First-principles data

Cr3GaO (Pm-3m), at 10 GPa by DFT (PBEsol) → lowest optical phonon frequency at Γ (imaginary shown as negative) 68.69 1/cm
Bi1 N4 Nb1 Zn2 (Pm), +1.5% biaxial strain in the (010) plane by PBE0@PBE → calculated smallest direct gap 2.612 eV
Mo4 Ti3 (C2/m) by PET-OMAD-S (machine-learned potential) → G_VRH 50.11 GPa, Hill Young's modulus EH 137.1 GPa, Poisson's ratio (Hill) 0.368, longitudinal sound speed in the polycrystalline material 5.436 km s⁻¹, polycrystalline transverse sound velocity 2.486 km s⁻¹, θD from elastic constants 335.0 K
Mo1 Si6 W2 (C222), +2.4% biaxial strain in the (100) plane, other dimensions held by DFT (PBE) (remark: without LO-TO splitting) → ω_max(Γ) 380 1/cm
In7AlN8 (Pm) by DFT (r2SCAN) → calculated smallest direct gap 0.362 eV
Ca1 O6 Sr1 Zr2 (P4/mmm) by MACE-MPA-0 (machine-learned potential) → c11 319.0 GPa, c12 80.90 GPa, c13 77.76 GPa, c33 322.0 GPa, c44 -5.79 GPa
KAlZr2O6 (Amm2) by SevenNet-l3i5 (machine-learned potential) → lowest optical phonon frequency at Γ (imaginary shown as negative) 75.59 1/cm
Mo3 S5 Se3 W1 (P3m1), +1.6% biaxial strain in the (0001) plane by MACE-MPA-0+D3(BJ) (machine-learned potential) → energy relative to the unstrained structure 8.194 meV atom⁻¹, mean in-plane normal stress in the tension-positive convention 4.271 GPa
ordered W0.5Mo0.5N (Pmm2), -0.75% uniaxial strain along [100] by PET-OMAD-S (machine-learned potential) → energy relative to the unstrained structure 0.648 meV atom⁻¹, stress along the uniaxial loading direction (positive for tension) -2.819 GPa
fluorite-type SrCl2 (Fm-3m), +1.5% shear strain between [110] and [001] by DFT (PBE) → lowest optical phonon frequency at Γ (imaginary shown as negative) 123.5 1/cm, ⟨ε∞⟩ 2.884, n_avg (long-wavelength limit, mean over directions) 1.698; vs measured: unstrained SrCl2 (Fm-3m): refractive index 1.65 (at 589 nm); unstrained SrCl2 (fluorite, Fm-3m): electronic permittivity 2.72
Cr2WMoN4 (P3m1), -2.4% biaxial strain in the (0001) plane by DFT (PBEsol) (remark: doubtful) → calculated energy gap 0.00 eV
C14 Laves phase HfCr2 by DFT (PBEsol) → volume 14.3 Å³ per atom